Computed values

monolayer of MoS2, then modified (S replaced by 2 O: 5.7 per nm²), recoil ejection of SO2 from the surface, 1.678 eV center-of-mass recoil of SO2 along the outward normal, with its S atom 0.71 Å below the highest atom and 2 S-O bonds to the substrate, cell area 1.40 nm², T = 0 K, one trajectory
functional: r²SCAN molecular dynamics
remark: may be off, as the trajectory didn't conserve energy well
net potential-energy increase ΔEp after 596.02 fs: 0.93 eV

copper (111) (clean starting surface, added hydrogen coverage 18.2 nm⁻²), recoil ejection of Cu from the surface, one trajectory following a 5.688 eV push of Cu directly away from the surface along its normal, 9 Cu-Cu and 3 Cu-H bonds holding it, 0.85 Å beneath the uppermost atom, 0.66 nm² cell at 0 K
functional: r²SCAN molecular dynamics
net potential-energy increase ΔEp after 13.95 fs: 0.30 eV
net potential-energy increase ΔEp after 24.95 fs: 0.72 eV
net potential-energy increase ΔEp after 38.15 fs: 1.42 eV
net potential-energy increase ΔEp after 53.55 fs: 2.36 eV
net potential-energy increase ΔEp after 71.15 fs: 3.48 eV
net potential-energy increase ΔEp after 93.15 fs: 4.48 eV

clean Si(100)-p(2×2) with buckled dimers, one impact of a neutral 25 eV Xe atom, normal incidence, aimed 0.1 Å from the topmost Si atom, impact parameters 0.10 Å to top-layer Si and 1.82 Å to Si lying 1.4 Å below the top, slab temperature 0 K, depth measured from the topmost host atom (negative above it)
functional: r²SCAN molecular dynamics
remark: one trajectory, not a mean
net potential-energy increase ΔEp after 1.3 fs: 0.00 eV
net potential-energy increase ΔEp after 11.6 fs: 0.11 eV
net potential-energy increase ΔEp after 22.4 fs: 0.68 eV
net potential-energy increase ΔEp after 33.4 fs: 2.06 eV
net potential-energy increase ΔEp after 45.1 fs: 4.07 eV
net potential-energy increase ΔEp after 47.6 fs: 4.22 eV

reconstruction of clean monoclinic HfO2(001) in which 2 Br were then put in place of O at 0.9 per nm², recoil ejection of HfBr from the surface, E_kick = 20.49 eV away from the surface along its normal, on HfBr as a whole incl. bridging ligands, single run, 5 Hf-O and 2 Br-Hf anchoring bonds, Hf 1.92 Å below the topmost atom, 1.06 nm² cell, 0 K
functional: r²SCAN molecular dynamics
net potential-energy increase ΔEp after 115.91 fs: 10.94 eV
net potential-energy increase ΔEp after 140.32 fs: 11.81 eV
net potential-energy increase ΔEp after 167.04 fs: 12.26 eV
net potential-energy increase ΔEp after 197.45 fs: 13.33 eV
net potential-energy increase ΔEp after 236.13 fs: 13.99 eV
net potential-energy increase ΔEp after 278.13 fs: 14.49 eV